First-principles data

* SnSe₂ (R3̄m): vdW-DF-cx electronic DOS in a window of about ±0.2 eV centered on the Fermi energy 0.187 states/eV per atom, average Fermi velocity 2.665 10⁵ m/s, Hill-averaged shear modulus GH 16.59 GPa, Hill-averaged Young's modulus 42.01 GPa, C11 97.76 GPa, C12 25.90 GPa
* Ca2CuF8 (C2/m), +2% biaxial strain in the (010) plane: SevenNet-l3i5 (machine-learned potential) atomic volume 14.0 Å³/atom
* C₆H₆BFO₂ (P2₁/c), biaxially strained by +2% in the (010) plane: BLYP+D3(BJ) (remark: doubtful) hole effective mass mh* harmonically averaged over directions 4.463 m_0
* Ba3La6CoCu2 (P-31m): r²SCAN electronic DOS in a window of about ±0.4 eV centered on the Fermi energy 1.513 states/eV per atom
* Cs3RbRhO4 (Cm), +5.4% shear strain between [010] and [100]: GGA-PBEsol largest local magnetic moment (spin contribution) 1.525 Bohr magnetons, strain energy per atom 2.260 meV atom⁻¹, shear stress σs 0.574 GPa
* FeGaI6 (Cm), at 1 GPa: HSE06+D3 atomic volume 40.8 Å³/atom
* Ta₂MnIn (P4/mmm): PET-OMat-S (machine-learned potential) compression modulus 155 GPa
* Pb₅S₂SeTe₂ (I4mm), at a pressure of 2 GPa: r²SCAN atomic volume 29.8 Å³/atom
* Sc₆In₂N (Fm3̄m), (111) plane strained biaxially by +3%, remaining dimensions unchanged: r²SCAN calculated bandgap energy 0.00 eV
* 1T-PtS₂: optB86b-vdW electron effective mass 0.30 m_0
* L12 Pd₃Sn (Pm3̄m), biaxially strained by -3% in the (111) plane: HSE06 calculated bandgap energy 0.00 eV
* Mo₄GaPbC₂ (P6̄m2): r²SCAN-L electronic DOS in a window of about ±0.2 eV centered on the Fermi energy 0.636 states/eV per atom
* Mg₃Hg₄Se₇ (R3m): r²SCAN compression modulus 50 GPa
* In4AlPAs4 (Cm), +2% biaxial strain in the (001) plane: r²SCAN length of lattice vector a 14.30 Å, cell length b 4.303 Å, unit-cell parameter c 10.34 Å, density 4.981 g/cm3, mean nearest-neighbour (NN) spacing 2.565 Å, minimum first-shell distance around P 2.473 Å
* LuCoGe₃ (I4mm): GGA-PBEsol lowest zone-centre optic mode frequency (negative when imaginary) 77.84 cm^-1
* InAl₃SbAs₃ (P3m1): TM electron effective mass 0.12 m_0
* Ti₂VNi₃ (R3̄m), uniaxial strain ∥ [11̄00]: +1%: vdW-DF2 electronic DOS in a window of about ±0.2 eV centered on the Fermi energy 1.427 states/eV per atom
* Al₅P₂As₃ (Imm2): r²SCAN0 calculated bandgap energy 2.89 eV
* InGaAl3Sb5 (R3m), R3m order with 7% unlike pairs: r²SCAN heat of formation -0.23 eV/atom
* UAgGa (P6₃/mmc): SevenNet-l3i5 (machine-learned potential) heat of formation -0.04 eV/atom
* Ag₂CdGeSSe₃ (Cm): MS2 (remark: doubtful: it includes the strain energy of another functional's geometry) heat of formation -0.25 eV/atom
* TiRu₅Al₄ (P4/mmm), at a pressure of 5 GPa: LAK electronic DOS in a window of about ±0.2 eV centered on the Fermi energy 0.662 states/eV per atom
* Pb4Se3Te (Cm): GGA-PBEsol (remark: doubtful: the cells may differ in a second way, such as a distortion that only some of them made, so their differences needn't come from the stated change) atomic volume 29.8 Å³/atom
* CePt₄In (F4̄3m): HSE06 atomic volume 18.2 Å³/atom